HSE06 gives W_Hf-N_O in HfO4Zr in Pc (polar orthorhombic phase, Hf and Zr in alternate (001) planes, charge -1, spin 1, on the O site with 2 Hf and 2 Zr at a mean 2.19 Å, about C1 symmetry, nucleus: Hf with 6 O at 2.06 to 2.24 Å and 1 N at 2.19 Å, 3.42 Å from the atom with the most spin) (remark: hardly checked against measurements for such a metal; the isotropic part lacks core polarization) a principal component of A(¹⁷⁷Hf) with the smallest absolute value of 12.9 MHz, a ¹⁷⁷Hf A-tensor eigenvalue of intermediate magnitude of 13.4 MHz and a largest-magnitude principal value of the ¹⁷⁷Hf hyperfine tensor of 14.7 MHz. HSE06 gives C on O's site next to Nb on Hf's site in monoclinic HfO2 in P21/c (charge +2, spin 1/2, on the O site with 3 Hf at a mean 2.08 Å, about C1 symmetry, nucleus: Hf with 7 O at 2.02 to 2.24 Å, 3.1 Å from the atom with the most spin) (remark: hardly checked against measurements for such a metal; the isotropic part lacks core polarization) a principal component of A(¹⁷⁷Hf) with the smallest absolute value of 27.3 MHz, a ¹⁷⁷Hf A-tensor eigenvalue of intermediate magnitude of 27.7 MHz and a largest-magnitude principal value of the ¹⁷⁷Hf hyperfine tensor of 33.8 MHz. HSE06 gives v_Hf-Si_Hf in HfO4Si in I41/amd (charge -1, spin 1/2, about C1 symmetry, nucleus: Hf with 8 O at 1.98 to 2.36 Å, 2.36 Å from the atom with the most spin) (remark: the isotropic part lacks core polarization) a principal component of A(¹⁷⁷Hf) with the smallest absolute value of -11.2 MHz, a ¹⁷⁷Hf A-tensor eigenvalue of intermediate magnitude of -11.6 MHz and a largest-magnitude principal value of the ¹⁷⁷Hf hyperfine tensor of -12.8 MHz. HSE06 predicts that Hf on In's site next to Zn on Ga's site in InGaZnO4 in P2/m (Ga and Zn ordered in rows, charge +1, spin 1/2, on the In site with 6 O at a mean 2.19 Å, about Cs symmetry, nucleus: Hf with 7 O at 2.08 to 2.33 Å, part of the defect, 6.18 Å from the atom with the most spin) (remark: the isotropic part lacks core polarization) has a principal component of A(¹⁷⁷Hf) with the smallest absolute value of -0.11 MHz, a ¹⁷⁷Hf A-tensor eigenvalue of intermediate magnitude of -0.18 MHz and a largest-magnitude principal value of the ¹⁷⁷Hf hyperfine tensor of -0.18 MHz.